First-principles data

Task: estimate the DFT-HSE06 result for ScGaAl2N4 (Cmmm) (-1% biaxial strain in the (100) plane).
Answer: calculated band gap 3.41 eV

Q: What does DD-r2SCANH give for SrMg₃SnN₄ (Cm, no. 8)?
A: The calculated band gap is 2.61 eV.

Task: estimate the mBJ result for BaMg2As2 (Fddd) (on the lattice of BaMg2P2).
Answer: calculated band gap 1.43 eV

Q: What does DFT (LDA) give for RbMg₄P₂Bi (P4/mmm, no. 123)?
A: The calculated band gap is 0.60 eV.